DFT results

| compound | symmetry | system | theory | remark | result |
|---|---|---|---|---|---|
| ZnCu₂SiTe₂Se₂ | C2 | Sb_Se | r²SCAN, against HSE06's band edges | - | min(E_T − E_V, E_C − E_T) for the deepest defect level 0.35 eV |
| cubic AlLaO₃ | Pm3̄m | - | HSE | without LO-TO splitting | top zone-centre optical mode 671 1/cm |
| Co5Ni7 | Cmmm | - | r²SCAN | - | density ρ 9.22 g/cm^3; E_compound − E_competing phases 19 meV/atom; energy of cohesion 4.69 eV/atom; DOS(E_F) 0.80 per eV per atom |
| Ni₉Gd₂La | R3̄m | - | r²SCAN | - | net magnetic moment μ 1.07 μB per atom |
| CuHg2Te3 | Imm2 | - | r²SCAN | - | density ρ 7.49 g/cm^3; E_compound − E_competing phases 25 meV/atom; energy of cohesion 2.08 eV/atom; DOS(E_F) 0.46 per eV per atom |
| Ta₈B₁₁ | Imm2 | - | r²SCAN | - | bulk modulus B_0 303 GPa |
| ZnMn4S8 | R-3m | - | r²SCAN | - | maximum local moment m_max 4.04 μ_B; saturation magnetization 0.21 T; absolute DOS spin polarization at E_F 31 %; E(lowest non-FM order) − E(FM) -15 meV per magnetic atom |
| Sc₅Te₄ (1 1 0) surface | I4/m | - | r²SCAN+rVV10 | - | surface energy γ 0.54 J/m2 |
| GaIn₂₆P₂₇ | F4̄3m | - | r²SCAN+rVV10 | - | average volume per atom 25.3 A^3/atom |
| GaInCu₂SeS₃ | P1 | - | HSE | - | calculated band gap 1.50 eV |
| PrHfPd6 | P4/mmm | (001) surface | r²SCAN | - | surface energy γ 1.47 J/m2 |
| perovskite VYO₃ (1 2 1) surface | Pnma | - | r²SCAN | with the H2O split | E_ads(H₂O) on a metal or metalloid ion -1.85 eV; cation-site adsorption energy of CO relative to that of H₂O 0.82 eV |